Relaxed structures from a DFT study of a neutral Sb atom on Si's site in clean Si(001)-2×1, with its top layer of As

They can include metastable forms and reference structures, such as a clean host or a free molecule. Learned potentials proposed many of the starting structures, and made any amorphous part.

A slab (As16H32SbSi207), relaxed in r2SCAN+rVV10 with the first 64 atoms held:
256
Lattice="15.3748 0 0 0 15.3748 0 0 0 32.5" pbc="T T F"
H 1.133 1.922 6
H 2.711 1.922 6
H 4.977 1.922 6
H 6.554 1.922 6
H 8.82 1.922 6
H 10.398 1.922 6
H 12.664 1.922 6
H 14.242 1.922 6
H 1.133 5.766 6
H 2.711 5.766 6
H 4.977 5.766 6
H 6.554 5.766 6
H 8.82 5.766 6
H 10.398 5.766 6
H 12.664 5.766 6
H 14.242 5.766 6
H 1.133 9.609 6
H 2.711 9.609 6
H 4.977 9.609 6
H 6.554 9.609 6
H 8.82 9.609 6
H 10.398 9.609 6
H 12.664 9.609 6
H 14.242 9.609 6
H 1.133 13.453 6
H 2.711 13.453 6
H 4.977 13.453 6
H 6.554 13.453 6
H 8.82 13.453 6
H 10.398 13.453 6
H 12.664 13.453 6
H 14.242 13.453 6
Si 0 1.922 6.968
Si 3.844 1.922 6.968
Si 7.687 1.922 6.968
Si 11.531 1.922 6.968
Si 0 5.766 6.968
Si 3.844 5.766 6.968
Si 7.687 5.766 6.968
Si 11.531 5.766 6.968
Si 0 9.609 6.968
Si 3.844 9.609 6.968
Si 7.687 9.609 6.968
Si 11.531 9.609 6.968
Si 0 13.453 6.968
Si 3.844 13.453 6.968
Si 7.687 13.453 6.968
Si 11.531 13.453 6.968
Si 0 0 8.327
Si 3.844 0 8.327
Si 7.687 0 8.327
Si 11.531 0 8.327
Si 0 3.844 8.327
Si 3.844 3.844 8.327
Si 7.687 3.844 8.327
Si 11.531 3.844 8.327
Si 0 7.687 8.327
Si 3.844 7.687 8.327
Si 7.687 7.687 8.327
Si 11.531 7.687 8.327
Si 0 11.531 8.327
Si 3.844 11.531 8.327
Si 7.687 11.531 8.327
Si 11.531 11.531 8.327
Si 1.922 0 9.68
Si 5.766 0 9.687
Si 9.609 0 9.68
Si 13.453 0 9.684
Si 1.922 3.843 9.681
Si 5.766 3.843 9.688
Si 9.609 3.843 9.681
Si 13.453 3.843 9.688
Si 1.922 7.687 9.681
Si 5.766 7.687 9.688
Si 9.609 7.687 9.681
Si 13.453 7.687 9.688
Si 1.922 11.532 9.681
Si 5.765 11.532 9.688
Si 9.609 11.532 9.681
Si 13.453 11.532 9.688
Si 1.922 1.921 11.037
Si 9.61 1.921 11.037
Si 13.453 1.919 11.047
Si 1.921 5.765 11.037
Si 9.61 5.765 11.036
Si 13.453 5.765 11.05
Si 1.921 9.61 11.036
Si 9.61 9.609 11.037
Si 13.453 9.609 11.05
Si 1.922 13.454 11.037
Si 9.609 13.453 11.037
Si 13.453 13.455 11.047
Si 5.766 1.921 11.05
Si 5.766 5.765 11.051
Si 5.765 9.61 11.051
Si 5.765 13.454 11.05
Si 0.006 1.92 12.4
Si 3.836 1.919 12.403
Si 7.696 1.92 12.403
Si 11.525 1.917 12.4
Si 0.008 5.766 12.402
Si 3.835 5.764 12.402
Si 7.697 5.765 12.402
Si 11.524 5.764 12.402
Si 0.007 9.611 12.402
Si 3.835 9.61 12.402
Si 7.696 9.611 12.402
Si 11.523 9.609 12.402
Si 0.006 13.458 12.4
Si 3.835 13.454 12.403
Si 7.695 13.455 12.403
Si 11.525 13.455 12.4
Si 0.013 0.001 13.764
Si 3.83 0 13.765
Si 7.701 0 13.765
Si 11.518 -0.001 13.764
Si 0.009 3.841 13.757
Si 3.83 3.841 13.76
Si 7.703 3.842 13.76
Si 11.523 3.838 13.756
Si 0.012 7.688 13.761
Si 3.828 7.687 13.758
Si 7.703 7.688 13.758
Si 11.519 7.686 13.761
Si 0.008 11.537 13.756
Si 3.829 11.532 13.761
Si 7.701 11.534 13.76
Si 11.522 11.534 13.757
Si 5.766 0 15.097
Si 13.453 0 15.096
Si 1.917 3.834 15.141
Si 5.767 3.838 15.092
Si 9.616 3.832 15.141
Si 13.454 3.841 15.095
Si 1.921 7.688 15.148
Si 5.766 7.687 15.087
Si 9.61 7.686 15.148
Si 13.453 7.687 15.096
Si 1.915 11.542 15.141
Si 5.765 11.536 15.092
Si 9.614 11.54 15.141
Si 13.453 11.533 15.095
Si 1.922 0.001 15.153
Si 9.609 -0.001 15.154
Si 5.766 1.922 16.448
Si 13.454 1.922 16.444
Si 5.766 5.764 16.432
Si 13.454 5.764 16.442
Si 5.765 9.61 16.432
Si 13.452 9.611 16.442
Si 5.765 13.452 16.448
Si 13.453 13.453 16.444
Si 1.923 1.922 16.527
Si 9.611 1.919 16.527
Si 1.906 5.757 16.508
Si 9.626 5.754 16.507
Si 1.906 9.62 16.507
Si 9.625 9.618 16.508
Si 1.92 13.456 16.526
Si 9.609 13.452 16.527
Si 3.889 1.922 17.848
Si 7.645 1.915 17.847
Si 11.576 1.921 17.846
Si 15.332 1.92 17.845
Si 3.875 5.732 17.814
Si 7.657 5.724 17.812
Si 11.577 5.763 17.846
Si 15.33 5.762 17.846
Si 7.656 9.642 17.814
Si 11.576 9.612 17.846
Si 15.329 9.611 17.846
Si 3.874 9.651 17.811
Si 3.887 13.459 17.847
Si 7.643 13.453 17.848
Si 11.574 13.454 17.845
Si 15.33 13.453 17.846
Si 3.751 7.694 19.085
Si 7.78 7.681 19.086
Si 3.907 0.004 19.214
Si 11.594 0.001 19.206
Si 15.313 -0.001 19.207
Si 3.904 3.84 19.217
Si 7.629 3.834 19.216
Si 11.598 3.842 19.207
Si 15.31 3.842 19.207
Si 11.611 7.688 19.204
Si 15.295 7.686 19.204
Si 3.902 11.541 19.215
Si 7.628 11.535 19.217
Si 11.597 11.532 19.207
Si 15.308 11.532 19.207
Si 7.624 15.371 19.214
Si 1.92 0.001 20.44
Si 1.917 3.839 20.442
Si 9.615 3.836 20.441
Si 1.917 11.538 20.441
Si 9.614 11.535 20.442
Si 9.611 15.373 20.44
Si 1.881 7.689 20.461
Si 9.65 7.684 20.461
Si 5.766 0 20.702
Si 13.453 0 20.689
Si 5.767 3.805 20.702
Si 13.454 3.841 20.695
Sb 5.765 7.687 20.719
Si 13.453 7.687 20.697
Si 13.453 11.533 20.695
Si 5.764 11.569 20.701
Si 1.921 1.92 21.748
Si 9.612 1.917 21.748
Si 1.92 13.457 21.748
Si 9.611 13.454 21.748
Si 1.925 5.756 21.751
Si 9.608 5.752 21.752
Si 1.924 9.622 21.752
Si 9.607 9.618 21.751
Si 5.766 1.904 22.129
Si 13.453 1.918 22.101
Si 13.455 5.765 22.103
Si 13.452 9.609 22.103
Si 5.765 13.47 22.128
Si 13.453 13.456 22.101
Si 5.769 5.6 22.26
Si 5.763 9.774 22.259
Si 0.169 1.919 23.269
Si 3.66 1.918 23.282
Si 7.873 1.917 23.283
Si 11.364 1.914 23.268
Si 3.635 5.744 23.324
Si 7.9 5.742 23.325
Si 0.172 5.765 23.273
Si 11.362 5.758 23.274
Si 0.17 9.615 23.274
Si 3.631 9.632 23.325
Si 7.897 9.63 23.324
Si 11.359 9.61 23.273
Si 0.168 13.46 23.268
Si 3.659 13.457 23.282
Si 7.871 13.456 23.281
Si 11.362 13.454 23.268
As 0.634 0.003 24.701
As 3.187 0 24.71
As 8.344 0 24.71
As 0.615 3.839 24.704
As 3.165 3.822 24.734
As 8.371 3.819 24.736
As 10.92 3.832 24.705
As 0.632 7.691 24.704
As 3.187 7.688 24.735
As 8.344 7.687 24.735
As 10.899 7.683 24.704
As 0.612 11.541 24.705
As 10.917 11.534 24.704
As 3.162 11.554 24.736
As 8.367 11.551 24.733
As 10.897 15.371 24.701

A slab (As16H32SbSi207), relaxed in r2SCAN+rVV10 with the first 64 atoms held:
256
Lattice="15.3748 0 0 0 15.3748 0 0 0 32.5" pbc="T T F"
H 1.133 1.922 6
H 2.711 1.922 6
H 4.977 1.922 6
H 6.554 1.922 6
H 8.82 1.922 6
H 10.398 1.922 6
H 12.664 1.922 6
H 14.242 1.922 6
H 1.133 5.766 6
H 2.711 5.766 6
H 4.977 5.766 6
H 6.554 5.766 6
H 8.82 5.766 6
H 10.398 5.766 6
H 12.664 5.766 6
H 14.242 5.766 6
H 1.133 9.609 6
H 2.711 9.609 6
H 4.977 9.609 6
H 6.554 9.609 6
H 8.82 9.609 6
H 10.398 9.609 6
H 12.664 9.609 6
H 14.242 9.609 6
H 1.133 13.453 6
H 2.711 13.453 6
H 4.977 13.453 6
H 6.554 13.453 6
H 8.82 13.453 6
H 10.398 13.453 6
H 12.664 13.453 6
H 14.242 13.453 6
Si 0 1.922 6.968
Si 3.844 1.922 6.968
Si 7.687 1.922 6.968
Si 11.531 1.922 6.968
Si 0 5.766 6.968
Si 3.844 5.766 6.968
Si 7.687 5.766 6.968
Si 11.531 5.766 6.968
Si 0 9.609 6.968
Si 3.844 9.609 6.968
Si 7.687 9.609 6.968
Si 11.531 9.609 6.968
Si 0 13.453 6.968
Si 3.844 13.453 6.968
Si 7.687 13.453 6.968
Si 11.531 13.453 6.968
Si 0 0 8.327
Si 3.844 0 8.327
Si 7.687 0 8.327
Si 11.531 0 8.327
Si 0 3.844 8.327
Si 3.844 3.844 8.327
Si 7.687 3.844 8.327
Si 11.531 3.844 8.327
Si 0 7.687 8.327
Si 3.844 7.687 8.327
Si 7.687 7.687 8.327
Si 11.531 7.687 8.327
Si 0 11.531 8.327
Si 3.844 11.531 8.327
Si 7.687 11.531 8.327
Si 11.531 11.531 8.327
Si 1.922 0 9.677
Si 5.766 0 9.688
Si 9.609 0 9.68
Si 13.453 0 9.688
Si 1.922 3.843 9.68
Si 5.766 3.843 9.688
Si 9.609 3.843 9.681
Si 13.453 3.843 9.688
Si 1.922 7.687 9.68
Si 5.766 7.688 9.688
Si 9.609 7.687 9.681
Si 13.453 7.687 9.688
Si 1.922 11.532 9.68
Si 5.766 11.532 9.688
Si 9.609 11.532 9.681
Si 13.453 11.531 9.688
Si 1.922 1.92 11.033
Si 9.61 1.921 11.036
Si 1.922 5.766 11.035
Si 9.609 5.765 11.036
Si 1.922 9.609 11.035
Si 9.609 9.61 11.036
Si 1.921 13.455 11.033
Si 9.609 13.454 11.036
Si 5.766 1.922 11.051
Si 13.453 1.921 11.051
Si 5.765 5.766 11.051
Si 13.454 5.765 11.051
Si 5.765 9.61 11.051
Si 13.453 9.609 11.051
Si 5.765 13.454 11.051
Si 13.452 13.453 11.051
Si 0.011 1.919 12.4
Si 3.833 1.918 12.4
Si 7.697 1.922 12.403
Si 11.522 1.919 12.403
Si 0.01 5.766 12.402
Si 3.834 5.765 12.401
Si 7.696 5.766 12.402
Si 11.523 5.764 12.402
Si 0.01 9.61 12.402
Si 3.834 9.609 12.402
Si 7.696 9.611 12.402
Si 11.522 9.609 12.402
Si 0.01 13.457 12.4
Si 3.833 13.456 12.4
Si 7.696 13.455 12.403
Si 11.521 13.453 12.403
Si 0.014 0.001 13.764
Si 3.829 -0.001 13.763
Si 7.701 0.002 13.765
Si 11.517 -0.001 13.764
Si 0.02 3.84 13.756
Si 3.825 3.84 13.756
Si 7.702 3.844 13.761
Si 11.518 3.842 13.761
Si 0.016 7.688 13.761
Si 3.828 7.686 13.76
Si 7.699 7.689 13.76
Si 11.52 7.686 13.759
Si 0.019 11.535 13.756
Si 3.824 11.534 13.756
Si 7.701 11.533 13.761
Si 11.516 11.531 13.761
Si 5.765 0.001 15.095
Si 13.453 0 15.095
Si 5.76 3.834 15.083
Si 13.46 3.833 15.083
Si 5.764 7.688 15.09
Si 9.609 7.687 15.146
Si 13.455 7.687 15.09
Si 5.759 11.542 15.083
Si 13.458 11.541 15.083
Si 1.922 0 15.153
Si 9.609 0 15.154
Si 1.923 3.841 15.151
Si 9.61 3.841 15.152
Si 1.922 7.687 15.154
Si 1.921 11.534 15.151
Si 9.608 11.534 15.152
Si 5.763 1.921 16.443
Si 13.456 1.92 16.443
Si 5.749 5.756 16.424
Si 13.471 5.755 16.424
Si 5.748 9.62 16.424
Si 13.469 9.619 16.424
Si 5.762 13.455 16.443
Si 13.455 13.454 16.443
Si 1.922 1.922 16.525
Si 9.609 1.923 16.528
Si 1.924 5.763 16.523
Si 9.611 5.769 16.52
Si 1.92 9.612 16.523
Si 9.607 9.606 16.52
Si 1.922 13.453 16.526
Si 9.609 13.452 16.528
Si 3.887 1.922 17.845
Si 7.642 1.918 17.843
Si 11.577 1.92 17.844
Si 15.332 1.918 17.845
Si 7.628 5.735 17.817
Si 11.592 5.737 17.816
Si 3.887 5.763 17.844
Si 15.334 5.759 17.845
Si 3.884 9.616 17.845
Si 7.626 9.638 17.816
Si 11.59 9.64 17.817
Si 15.332 9.612 17.844
Si 3.887 13.457 17.845
Si 7.641 13.455 17.844
Si 11.577 13.457 17.843
Si 15.331 13.453 17.846
Si 7.448 7.687 19.107
Si 11.769 7.688 19.107
Si 3.906 0.002 19.208
Si 7.619 -0.001 19.21
Si 11.598 0.001 19.21
Si 15.311 -0.001 19.208
Si 3.905 3.844 19.207
Si 7.613 3.836 19.212
Si 11.607 3.84 19.212
Si 15.316 3.838 19.207
Si 3.89 7.69 19.2
Si 15.327 7.686 19.2
Si 3.903 11.537 19.207
Si 7.612 11.535 19.212
Si 11.606 11.539 19.212
Si 15.314 11.531 19.207
Si 1.921 0 20.438
Si 9.608 0 20.434
Si 1.923 3.841 20.439
Si 9.611 3.796 20.421
Si 1.921 7.688 20.443
Sb 9.608 7.688 20.446
Si 1.921 11.534 20.439
Si 9.609 11.58 20.421
Si 5.763 0.001 20.696
Si 13.455 0 20.696
Si 5.758 3.837 20.699
Si 13.462 3.836 20.699
Si 5.718 7.689 20.717
Si 13.5 7.687 20.717
Si 5.757 11.54 20.699
Si 13.46 11.539 20.699
Si 1.922 1.92 21.743
Si 1.922 5.763 21.741
Si 1.921 9.612 21.741
Si 1.921 13.455 21.743
Si 9.61 1.901 21.755
Si 9.608 13.474 21.755
Si 9.61 5.599 21.865
Si 9.607 9.777 21.865
Si 5.762 1.918 22.112
Si 13.459 1.917 22.112
Si 5.751 5.754 22.112
Si 13.467 5.753 22.113
Si 5.751 9.623 22.113
Si 13.467 9.621 22.112
Si 5.759 13.458 22.112
Si 13.456 13.457 22.112
Si 0.18 1.922 23.273
Si 3.665 1.918 23.274
Si 7.858 1.918 23.276
Si 11.361 1.914 23.277
Si 7.825 5.749 23.321
Si 11.394 5.746 23.321
Si 0.186 5.763 23.277
Si 3.659 5.762 23.277
Si 0.185 9.613 23.277
Si 3.657 9.612 23.278
Si 7.825 9.63 23.322
Si 11.392 9.626 23.321
Si 0.178 13.456 23.274
Si 3.663 13.454 23.273
Si 7.856 13.461 23.277
Si 11.36 13.458 23.276
As 0.645 0.001 24.704
As 3.198 0 24.703
As 8.331 0.002 24.707
As 10.887 0 24.707
As 0.647 3.842 24.704
As 3.199 3.839 24.705
As 8.328 3.822 24.733
As 10.892 3.817 24.733
As 0.645 7.688 24.704
As 3.198 7.687 24.703
As 8.333 7.689 24.712
As 10.885 7.687 24.711
As 0.644 11.536 24.704
As 3.196 11.533 24.705
As 8.326 11.558 24.734
As 10.89 11.553 24.734

A slab (As16H32SbSi207), relaxed in r2SCAN+rVV10 with the first 64 atoms held:
256
Lattice="15.3748 0 0 0 15.3748 0 0 0 32.5" pbc="T T F"
H 1.133 1.922 6
H 2.711 1.922 6
H 4.977 1.922 6
H 6.554 1.922 6
H 8.82 1.922 6
H 10.398 1.922 6
H 12.664 1.922 6
H 14.242 1.922 6
H 1.133 5.766 6
H 2.711 5.766 6
H 4.977 5.766 6
H 6.554 5.766 6
H 8.82 5.766 6
H 10.398 5.766 6
H 12.664 5.766 6
H 14.242 5.766 6
H 1.133 9.609 6
H 2.711 9.609 6
H 4.977 9.609 6
H 6.554 9.609 6
H 8.82 9.609 6
H 10.398 9.609 6
H 12.664 9.609 6
H 14.242 9.609 6
H 1.133 13.453 6
H 2.711 13.453 6
H 4.977 13.453 6
H 6.554 13.453 6
H 8.82 13.453 6
H 10.398 13.453 6
H 12.664 13.453 6
H 14.242 13.453 6
Si 0 1.922 6.968
Si 3.844 1.922 6.968
Si 7.687 1.922 6.968
Si 11.531 1.922 6.968
Si 0 5.766 6.968
Si 3.844 5.766 6.968
Si 7.687 5.766 6.968
Si 11.531 5.766 6.968
Si 0 9.609 6.968
Si 3.844 9.609 6.968
Si 7.687 9.609 6.968
Si 11.531 9.609 6.968
Si 0 13.453 6.968
Si 3.844 13.453 6.968
Si 7.687 13.453 6.968
Si 11.531 13.453 6.968
Si 0 0 8.327
Si 3.844 0 8.327
Si 7.687 0 8.327
Si 11.531 0 8.327
Si 0 3.844 8.327
Si 3.844 3.844 8.327
Si 7.687 3.844 8.327
Si 11.531 3.844 8.327
Si 0 7.687 8.327
Si 3.844 7.687 8.327
Si 7.687 7.687 8.327
Si 11.531 7.687 8.327
Si 0 11.531 8.327
Si 3.844 11.531 8.327
Si 7.687 11.531 8.327
Si 11.531 11.531 8.327
Si 5.766 -0.001 9.689
Si 1.921 3.843 9.681
Si 5.766 3.843 9.688
Si 9.609 3.842 9.681
Si 13.454 3.843 9.688
Si 1.921 7.688 9.681
Si 5.765 7.689 9.688
Si 9.609 7.689 9.681
Si 13.453 7.688 9.688
Si 1.921 11.534 9.68
Si 5.766 11.533 9.689
Si 9.609 11.533 9.681
Si 13.454 11.534 9.687
Si 1.921 15.372 9.679
Si 9.609 15.373 9.681
Si 13.454 15.372 9.687
Si 1.917 1.919 11.032
Si 9.611 1.92 11.036
Si 13.459 1.918 11.046
Si 1.919 5.766 11.036
Si 5.763 5.766 11.049
Si 9.611 5.765 11.034
Si 13.456 5.766 11.05
Si 1.917 9.614 11.032
Si 9.609 9.611 11.036
Si 13.457 9.613 11.046
Si 1.921 13.453 11.039
Si 9.609 13.453 11.04
Si 5.765 1.921 11.05
Si 5.764 9.611 11.05
Si 5.765 13.454 11.054
Si 13.453 13.453 11.053
Si 0.009 1.92 12.405
Si 3.829 1.911 12.394
Si 7.696 1.918 12.403
Si 11.53 1.91 12.394
Si 0.009 5.767 12.407
Si 3.833 5.766 12.401
Si 7.696 5.767 12.398
Si 11.525 5.765 12.4
Si 0.008 9.613 12.405
Si 3.828 9.62 12.395
Si 7.695 9.615 12.403
Si 11.528 9.619 12.394
Si 0.009 13.454 12.406
Si 3.834 13.453 12.406
Si 7.695 13.454 12.406
Si 11.523 13.452 12.405
Si 3.813 3.833 13.748
Si 11.536 3.832 13.746
Si 3.811 7.698 13.747
Si 11.534 7.697 13.747
Si 0.013 0.001 13.768
Si 3.827 -0.001 13.767
Si 7.7 0.001 13.769
Si 0.016 3.843 13.764
Si 7.702 3.845 13.756
Si 0.013 7.691 13.765
Si 7.699 7.688 13.757
Si 0.014 11.533 13.767
Si 3.827 11.533 13.768
Si 7.701 11.533 13.768
Si 11.519 11.532 13.767
Si 11.52 15.372 13.766
Si 5.752 3.811 15.067
Si 9.626 3.808 15.123
Si 13.458 3.839 15.099
Si 5.749 7.723 15.068
Si 9.623 7.721 15.124
Si 13.455 7.692 15.1
Si 5.764 11.536 15.099
Si 13.454 11.533 15.1
Si 5.763 15.373 15.1
Si 13.453 15.373 15.1
Si 1.92 -0.001 15.159
Si 1.92 3.841 15.158
Si 1.918 7.693 15.158
Si 1.92 11.535 15.159
Si 9.61 11.535 15.155
Si 9.61 15.37 15.155
Si 5.598 5.767 16.335
Si 13.457 1.919 16.449
Si 9.774 5.763 16.413
Si 13.472 5.766 16.443
Si 13.455 9.613 16.449
Si 1.918 1.921 16.531
Si 5.756 1.916 16.453
Si 9.617 1.915 16.533
Si 1.903 5.767 16.527
Si 1.917 9.614 16.531
Si 5.755 9.617 16.454
Si 9.615 9.617 16.534
Si 1.921 13.454 16.534
Si 5.762 13.454 16.453
Si 9.611 13.452 16.533
Si 13.453 13.454 16.451
Si 7.645 1.878 17.841
Si 7.642 9.653 17.842
Si 3.879 1.919 17.856
Si 11.58 1.917 17.852
Si 15.331 1.919 17.854
Si 3.844 5.77 17.871
Sb 7.642 5.766 17.856
Si 11.62 5.766 17.868
Si 15.33 5.765 17.86
Si 3.878 9.62 17.856
Si 11.579 9.619 17.852
Si 15.33 9.611 17.854
Si 3.885 13.456 17.854
Si 7.643 13.453 17.85
Si 11.576 13.454 17.852
Si 15.33 13.453 17.854
Si 3.905 0 19.219
Si 15.311 -0.001 19.217
Si 3.9 3.838 19.219
Si 11.601 3.836 19.216
Si 15.311 3.84 19.216
Si 3.901 7.701 19.219
Si 11.603 7.699 19.213
Si 15.311 7.69 19.216
Si 3.901 11.539 19.221
Si 7.621 11.549 19.227
Si 11.593 11.537 19.218
Si 15.308 11.531 19.216
Si 7.624 15.356 19.227
Si 11.597 15.373 19.216
Si 7.625 3.679 19.339
Si 7.624 7.852 19.34
Si 1.92 0 20.449
Si 1.916 11.535 20.449
Si 9.614 15.372 20.449
Si 1.917 3.843 20.453
Si 9.642 3.83 20.484
Si 1.918 7.692 20.453
Si 9.643 7.702 20.483
Si 9.61 11.536 20.45
Si 5.761 -0.001 20.708
Si 13.455 -0.001 20.703
Si 5.728 3.83 20.744
Si 13.454 3.841 20.706
Si 5.73 7.707 20.745
Si 13.457 7.69 20.705
Si 5.757 11.537 20.709
Si 13.45 11.533 20.703
Si 1.921 1.919 21.757
Si 9.62 1.903 21.776
Si 1.92 5.768 21.754
Si 9.604 5.767 21.766
Si 1.919 9.615 21.757
Si 9.62 9.628 21.776
Si 1.918 13.455 21.755
Si 9.61 13.454 21.759
Si 5.753 1.905 22.142
Si 13.453 1.919 22.117
Si 5.762 5.768 22.134
Si 13.451 5.766 22.112
Si 5.752 9.631 22.144
Si 13.452 9.613 22.116
Si 5.759 13.455 22.123
Si 13.449 13.454 22.114
Si 0.172 1.923 23.279
Si 3.655 1.913 23.298
Si 7.862 1.92 23.288
Si 11.365 1.912 23.298
Si 0.172 5.768 23.279
Si 3.659 5.767 23.288
Si 7.86 5.768 23.293
Si 11.359 5.765 23.283
Si 0.171 9.614 23.28
Si 3.654 9.62 23.298
Si 7.861 9.615 23.289
Si 11.365 9.617 23.298
Si 0.169 13.456 23.279
Si 3.66 13.454 23.285
Si 7.86 13.456 23.283
Si 11.357 13.453 23.284
As 0.632 0.001 24.71
As 8.333 -0.001 24.714
As 0.639 3.847 24.706
As 3.188 3.844 24.716
As 8.337 3.844 24.713
As 10.887 3.844 24.711
As 0.637 7.69 24.707
As 3.185 7.69 24.715
As 8.335 7.692 24.715
As 10.885 7.687 24.711
As 0.633 11.537 24.709
As 3.181 11.539 24.721
As 8.337 11.538 24.714
As 10.887 11.539 24.721
As 3.18 15.369 24.72
As 10.885 15.366 24.721
